First-principles data

With LDA on r2SCAN+rVV10 geometries, we obtain for a free-standing (101) film of 6 cation layers cut from rutile (P42/mnm) TiO2 (2×1 cell, with 2 × (O added as a peroxide) on each face per 50 Å² cell) (remark: not checked against measurements; these methods wrongly put other TiO2 phases below rutile) a 0 K formation energy E_f relative to bulk rutile (P42/mnm) and O₂(g) of 327.0 meV per cation.